Computed values

Within r2SCAN meta-GGA, La$_{5}$Rh$_{4}$ [No. 62] is found to have an average partial charge on lanthanum by Bader partitioning of 1.23 e and an average partial charge on rhodium by Bader partitioning of -1.54 e.
Ca$_{8}$Ge$_{5}$O$_{28}$Si$_{3}$Zn$_{4}$ [No. 1] was studied in r2SCAN meta-GGA, where its average partial charge on calcium by Bader partitioning equals 1.65 e, its average partial charge on zinc by Bader partitioning equals 1.32 e, its average partial charge on germanium by Bader partitioning equals 2.43 e, its average partial charge on silicon by Bader partitioning equals 3.30 e and its average partial charge on oxygen by Bader partitioning equals -1.45 e.
Within r2SCAN meta-GGA, Hf2Ti4In3N3 [C2/c] is found to have an average partial charge on hafnium by Bader partitioning of 1.54 e, an average partial charge on titanium by Bader partitioning of 1.38 e, an average partial charge on indium by Bader partitioning of -0.89 e and an average partial charge on nitrogen by Bader partitioning of -1.98 e.
Within r2SCAN meta-GGA, Al$_{2}$LaMgPd$_{4}$ [No. 166] is found to have an average partial charge on lanthanum by Bader partitioning of 1.56 e, an average partial charge on magnesium by Bader partitioning of 1.61 e, an average partial charge on palladium by Bader partitioning of -1.56 e and an average partial charge on aluminum by Bader partitioning of 1.54 e.